Ir2CuGe (Fm-3m) by DFT (r2SCAN) -> shear modulus 83.0 GPa, Young's modulus 225 GPa, Poisson ratio 0.36, density 16.2 g/cm³, hydrostatic bulk modulus 263 GPa, universal anisotropy index 0.07
Zn3Ni2Zr3 (P-62m, no. 189) by DFT (r2SCAN) -> shear modulus 39.3 GPa, Young's modulus 107 GPa, Poisson ratio 0.36, density 7.30 g/cm³, hydrostatic bulk modulus 124 GPa, universal anisotropy index 0.86